Within rev-vdW-DF2, an interstitial H atom beneath the Ru(10-11) surface (weakest-bound of 10 H_ads per cell (15.1 nm⁻²) taken to its lowest-energy H_sub site ≤ 2.15 Å deep, the rest remaining H_ads) is found to have a frozen-host frequency of the lowest-lying of the three vibrational modes of the hydrogen atom of 926 cm^-1, a middle of the three vibrational frequencies of H (host atoms fixed) of 998 cm^-1 and a H vibrational frequency (highest of three modes, frozen lattice) of 1075 cm^-1.
Within rev-vdW-DF2, the H in-diffusion saddle point for the mixed Si–Ti termination of TiSi(210) (axes b < c < a, 1.0 H atoms/nm², between its most stable site up to 2.15 Å deep and that 2.15 to 4.3 Å deep) is found to have a lower frequency of the two H modes orthogonal to the reaction coordinate in a rigid host of 859 cm^-1 and a wavenumber ν̃ of the higher of two localised H modes across the path in a static lattice of 2166 cm^-1.
Within rev-vdW-DF2, H absorbed interstitially below the stepped Ir(211) surface (weakest-bound of 11 H_ads per cell (15.1 nm⁻²) taken to its lowest-energy H_sub site ≤ 2.15 Å deep, the rest remaining H_ads) is found to have a frozen-host frequency of the lowest-lying of the three vibrational modes of the hydrogen atom of 689 cm^-1, a middle of the three vibrational frequencies of H (host atoms fixed) of 1053 cm^-1 and a H vibrational frequency (highest of three modes, frozen lattice) of 1108 cm^-1.
H occupying an interstitial site under the N-terminated (10-11) surface of epsilon-TaN (1.2 H atoms/nm², lowest-energy site within 2.15 Å below the surface) was studied in rev-vdW-DF2, where its frozen-host frequency of the lowest-lying of the three vibrational modes of the hydrogen atom equals 833 cm^-1, its middle of the three vibrational frequencies of H (host atoms fixed) equals 1429 cm^-1 and its H vibrational frequency (highest of three modes, frozen lattice) equals 1622 cm^-1.